{"compound": "hafnium platinum silicide (HfPtSi)", "space_group": "Imm2, #44", "method": "GGA-PBEsol", "lowest zone-centre optic mode frequency (negative when imaginary) [1/cm]": 90.66}
{"compound": "Ga4Te3Se", "space_group": "Pm, #6", "method": "rVV10", "average nearest-neighbor distance around Se (CN = 3) [Å]": 2.570, "average nearest-neighbor distance around Te (CN = 3) [Å]": 2.709}
{"compound": "strontium silver phosphide (SrAgP)", "space_group": "P63/mmc, #194", "method": "PBE0", "calculated Eg [eV]": 1.50}
{"compound": "zinc nitride (ZnN6)", "space_group": "P21/c, #14", "system": "+1% biaxial strain in the (100) plane", "method": "rVV10", "strain energy per atom [meV per atom]": 0.323, "average in-plane stress (σxx + σyy)/2 (tensile > 0) [GPa]": 0.345}
{"compound": "Ta2Co3Ru3", "space_group": "Fmmm", "method": "LDA", "average volume per atom [A^3/atom]": 12.8}
{"compound": "potassium scandium bismuth oxide (KSc2BiO6)", "space_group": "R3, #146", "system": "at 8 GPa", "method": "PET-MAD-S 1.6 (machine-learned potential)", "average volume per atom [A^3/atom]": 12.7}
{"compound": "MgGa2Se2Te2", "space_group": "C2, #5", "method": "LDA", "harmonic mean of the directional hole effective masses [m₀]": 0.238}
{"compound": "BaSiP2O8", "space_group": "C2/m, #12", "method": "BEEF-vdW", "calculated Eg [eV]": 5.47}
{"compound": "Ca2CdIn intermetallic", "space_group": "P4/mmm, #123", "method": "r2SCAN-L", "average volume per atom [A^3/atom]": 28.0}
{"compound": "tin selenide (SnSe)", "space_group": "Fmm2, #42", "method": "rVV10", "longest center-to-vertex distance in the Se coordination polyhedron [Å]": 3.160}
{"compound": "magnesium hafnium nitride (MgHf3N4)", "space_group": "Pm-3m, #221", "system": "+2.4% shear strain between [001] and [110]", "method": "HSE", "remark": "without LO-TO splitting", "ω_max(Γ) [1/cm]": 561}
{"compound": "lanthanum hafnium niobium oxide (LaHfNbO6)", "space_group": "P-31c, #163", "system": "+1% biaxial strain in the (0001) plane, other dimensions held", "method": "r²SCAN", "average nearest-neighbor distance [Å]": 2.065, "shortest Hf–X distance (X in the first shell) [Å]": 2.088, "longest center-to-vertex distance in the Hf coordination polyhedron [Å]": 2.088}